DFT results

Task: estimate the DFT-r2SCAN result for SrAuCd (Pnma).
Answer: computed bandgap 0.00 eV

Task: estimate the DFT-HSE06 result for ZnBe3Te4 (P-43m).
Answer: average volume per atom 23.9 Å³/atom

Task: estimate the DFT-r2SCAN result for Y2CuSi3 (Imm2).
Answer: computed bandgap 0.00 eV

Task: estimate the r2SCAN+rVV10 result for ThNb2Si2C (P4/mmm).
Answer: theoretical density 7.84 g/cm3, energy relative to competing phases 40 meV atom⁻¹, E_coh 6.91 eV atom⁻¹ and electronic density of states at the Fermi level N(EF) 0.54 per eV per atom